DFT results

HSE06-D3(BJ)//r2SCAN+rVV10 run on hydroxylated α-Al2O3(0001), with 15.3 bridging OH per nm², etch step *Al + *OH + HF(g) + H2O(g) → *Al-F + H2O(g) + H2O(g) (HF turning OH into H2O, with H2O as the proton's relay), 1.37 nm² cell (remark: not checked against measurements; a better way to the gas may need less; a lower path may exist; a surface atom is also pulled from its site) finished: overall barrier including desorption (largest rise from any state to a later one) = 3.26 eV